First-principles data

interstitial carbon in the asymmetric Σ75 52.2° grain boundary (3 -4 0)/(2 -11 10) of body-centred cubic tungsten, MLFF-screened site, rank 96 out of 135 counting from the most stable, areal solute concentration 0.66 atoms/nm² / r2SCAN / d_min(C-W): 1.97 Å / carbon solute charge by Bader partitioning: -1.69 e / V_Voronoi(C solute): 9.6 Å3